{"formula": "SrAgAlGa5", "sg": "P4mm", "xc": "r²SCAN+SOC", "heat of formation [eV per atom]": -0.26}
{"formula": "Zr2S3", "sg": "C2/m", "case": "(010) surface, 21.4 Å thick film", "xc": "HSE06", "theoretical VBM–CBM gap [eV]": 0.00}